Within r2SCAN with HSE06 band edges, La₂AgP₂O (space group C2/m, No. 12) is found to have a p-type pinning level above the valence band edge of -0.48 eV and a depth of the n-type pinning level below E_C of -0.18 eV. α-NaFeO2-type SrHfN₂ (space group R3̄m, No. 166) was studied in r2SCAN with HSE06 band edges, where its p-type pinning level above the valence band edge equals 0.38 eV and its depth of the n-type pinning level below E_C equals -1.04 eV. CdZnSe2 (space group P3m1) was studied in r2SCAN+rVV10 with HSE06 band edges, where its p-type pinning level above the valence band edge equals -0.39 eV and its depth of the n-type pinning level below E_C equals -0.44 eV. Within r2SCAN with HSE06 band edges, BeCdSi₂P₄ (space group I4̄, No. 82) is found to have a p-type pinning level above the valence band edge of 0.38 eV and a depth of the n-type pinning level below E_C of 0.12 eV.